trigonal HfZr₂C₃ [P3m1], +1.6% biaxial strain in the (0001) plane / DFT (PBEsol) / computed lowest direct bandgap 0.367 eV